formula; symmetry; case; method; result; experimental value
Co12Pd4N3; P4/mmm, #123; -; r²SCAN; "mass per unit volume 9.26 g/cm³; decomposition energy ΔEd (compound minus competing phases) 18 meV atom⁻¹; E_coh 4.60 eV atom⁻¹; D(EF) 0.68 per eV per atom"; -
BiIn2Se5; C2/m; no spin; r2SCAN+rVV10; "mass per unit volume 6.50 g/cm³; E_coh 3.20 eV atom⁻¹"; -
CrSnSeO4; P-1, #2; -; r2SCAN+U+rVV10; "mass per unit volume 5.45 g/cm³; decomposition energy ΔEd (compound minus competing phases) 57 meV atom⁻¹"; -
Sm2Pt9Al14; I4/mmm, #139; -; GGA-PBEsol; "mass per unit volume 9.21 g/cm³; decomposition energy ΔEd (compound minus competing phases) 63 meV atom⁻¹; D(EF) 0.49 per eV per atom"; -
MnBe; Pm-3m, #221; -; r²SCAN; "mass per unit volume 5.24 g/cm³; decomposition energy ΔEd (compound minus competing phases) 40 meV atom⁻¹; E_coh 3.65 eV atom⁻¹; D(EF) 0.31 per eV per atom"; -
Ti2RhCu2Ge2Si2; Cmcm, #63; -; r²SCAN; "mass per unit volume 6.85 g/cm³; decomposition energy ΔEd (compound minus competing phases) 159 meV atom⁻¹; E_coh 4.79 eV atom⁻¹; D(EF) 0.44 per eV per atom"; -
Zn4HfN4; C2/m, #12; no spin; r²SCAN; "mass per unit volume 7.37 g/cm³; E_coh 3.99 eV atom⁻¹"; -
ZrNb3Cr2Mn6; Cm, #8; -; r²SCAN; "mass per unit volume 7.35 g/cm³; decomposition energy ΔEd (compound minus competing phases) 12 meV atom⁻¹; E_coh 4.33 eV atom⁻¹; D(EF) 0.67 per eV per atom"; -
titanium tetrafluoride; P2_12_12_1, #19; -; r2SCAN+U+rVV10; mass per unit volume 3.41 g/cm³; TiF4 (Pnma): density = 2.798 g/cm³ (293.7 K)
Li4O; P-3m1, #164; -; r²SCAN; "mass per unit volume 1.06 g/cm³; decomposition energy ΔEd (compound minus competing phases) 15 meV atom⁻¹; E_coh 3.00 eV atom⁻¹; D(EF) 0.19 per eV per atom"; -
boron subarsenide; R-3m, #166; -; r2SCAN+rVV10; "mass per unit volume 3.61 g/cm³; E_coh 6.05 eV atom⁻¹"; density = 3.58 g/cm³ (rhombohedral)
Sc2NbO5; P-1, #2; -; r²SCAN; "mass per unit volume 4.60 g/cm³; decomposition energy ΔEd (compound minus competing phases) 86 meV atom⁻¹; E_coh 6.98 eV atom⁻¹"; -